Simulation summary

LiGa(SeO<sub>4</sub>)<sub>2</sub> (space group C2/m, #12) was studied in r²SCAN, where its cell volume per atom equals 12 Å3/atom. ScAlCl<sub>6</sub> (space group C2, #5) was studied in r2SCAN+rVV10, where its cell volume per atom equals 24 Å3/atom. BaNpTiO6 (space group P-31c) was studied in r2SCAN+U, where its cell volume per atom equals 16 Å3/atom. Within r²SCAN, ZrTi<sub>2</sub>Ir<sub>3</sub> (space group P4/mmm, #123) is found to have a cell volume per atom of 16 Å3/atom. Within r²SCAN, Ca<sub>3</sub>Ni<sub>8</sub>Ag (space group R3m, #160) is found to have a cell volume per atom of 14 Å3/atom. Li<sub>2</sub>Mn<sub>3</sub>GeO<sub>8</sub> (space group C2/m, #12) was studied in r2SCAN+U, where its cell volume per atom equals 10 Å3/atom. Zr<sub>2</sub>Ir<sub>6</sub>B (space group P4/mmm, #123) was studied in r²SCAN, where its cell volume per atom equals 15 Å3/atom. Li<sub>2</sub>CoI<sub>4</sub> (space group I-42m, #121) was studied in r2SCAN+U+rVV10, where its cell volume per atom equals 34 Å3/atom.